The Pd_{Si}–Hᵢ center in c-Si (in its lowest form at each charge) was studied in hybrid DFT (HSE06), where its transition level ε(0/+) measured from the VBM equals 0.46 eV, its pressure coefficient of the (+1/0) transition level relative to the valence band maximum equals 1 meV/GPa and its pressure coefficient of the (+1/0) transition level relative to the conduction band, as depth below the CBM equals -18 meV/GPa.

A gain peak (mostly the O-H stretch of weakly hydrogen-bonded OH bonded to Si; the 3rd highest in wavenumber of 3 such) in the infrared difference spectrum (after less before, reacting groups only, field normal to the surface, 20 cm-1 line width) of the step Zr-O-H* + HfCl4 → Zr-O-HfCl3* + HCl (earlier: ZrCl4 binds at O-H and loses Cl as HCl, then H2O replaces the grafted group's Cl with OH, releasing HCl (three times)) on α-cristobalite SiO₂(101) surface with 4.9 single silanol groups per nm² (1.6 nm² cell) was studied in r2SCAN+rVV10 (remark: not checked against measurements; the product may have lower forms), where its IR intensity gained per cell (single-line equivalent at equal height) equals 160 km/mol.